Q: What does r2SCAN with spin-orbit coupling give for AgLuSe₂ (No. 160)?
A: The overall share of the conduction edge's spins on one axis in r2SCAN is 48 % and the valley splitting of the valence edge in r2SCAN is 0.000 meV.

Task: estimate the r2SCAN with spin-orbit coupling result for SnAgSbSe₃ (No. 31).
Answer: overall share of the conduction edge's spins on one axis in r2SCAN 71 % and valley splitting of the valence edge in r2SCAN 0.000 meV

Task: estimate the r2SCAN with spin-orbit coupling result for CuCdAsSe4 (I-4).
Answer: overall share of the conduction edge's spins on one axis in r2SCAN 50 % and valley splitting of the valence edge in r2SCAN 0.000 meV

Q: What does r2SCAN with spin-orbit coupling give for Ti₂BiKO₆ (No. 107)?
A: The overall share of the conduction edge's spins on one axis in r2SCAN is 50 % and the valley splitting of the valence edge in r2SCAN is 0.000 meV.

Task: estimate the r2SCAN with spin-orbit coupling result for Hg₂Li₂S₃ (No. 119).
Answer: overall share of the conduction edge's spins on one axis in r2SCAN 50 % and valley splitting of the valence edge in r2SCAN 0.000 meV